Simulation summary

[PBE] HfSnSe4, sheet, +1% uniaxial strain along a shortest lattice vector (remark: doubtful): E_strained − E_unstrained = 0.944 meV per atom
[PBEsol] ScAlO3 in C2/m, -2.25% uniaxial strain along [100], other dimensions held: mean nearest-neighbour (NN) spacing = 1.822 Å, d_min(O–first shell) = 1.759 Å, distance from O to its farthest first-shell neighbor = 1.787 Å